Calculated properties

Within r²SCAN+rVV10, Rb4GaBr7 (C2) is found to have a distance to the next valence band of 0.18 eV. Within r²SCAN, ordered Mg₀.₂₅Cd₀.₇₅O (Cmmm) is found to have a distance to the next valence band of 0.01 eV. Within r²SCAN+rVV10, Tl₂AcSbTe₄ (P2/m) is found to have a distance to the next valence band of 0.95 eV. Within r²SCAN, Mg₂TiO₄ (magnesium orthotitanate) (Pbam) is found to have a distance to the next valence band of 0.17 eV. Within r²SCAN, SrTe₃O₈ (P4₂/m) is found to have a distance to the next valence band of 0.00 eV. KPb₂InBr₆ (R3) was studied in r²SCAN+rVV10, where its distance to the next valence band equals 0.44 eV. RbPTeO5 (P-1) was studied in r²SCAN, where its distance to the next valence band equals 0.01 eV. Within r²SCAN+rVV10, C₄H₆O₆ (2,3-dihydroxybutanedioic acid) (P1̄) is found to have a distance to the next valence band of 0.02 eV. Within r²SCAN+rVV10, C₁₂H₈MoN₂O₄Zn (P2₁/m) is found to have a distance to the next valence band of 0.12 eV. Within r²SCAN+rVV10, C14H12N4O3 (P-1) is found to have a distance to the next valence band of 0.09 eV. Rb₂MgSe₂ (Ibam) was studied in r²SCAN+rVV10, where its distance to the next valence band equals 0.22 eV. Within r²SCAN+rVV10, C8H6Br2O (P212121) is found to have a distance to the next valence band of 0.00 eV. C₂₀H₁₅BrO₃S (P2₁) was studied in r²SCAN+rVV10, where its distance to the next valence band equals 0.00 eV. Within r²SCAN+rVV10, orthorhombic molybdenum hexafluoride is found to have a distance to the next valence band of 0.00 eV. Ba3Bi2O (Pbam) was studied in r²SCAN+rVV10, where its distance to the next valence band equals 0.00 eV. Within r²SCAN, PbTiTeO₆ (P3̄1c) is found to have a distance to the next valence band of 1.18 eV.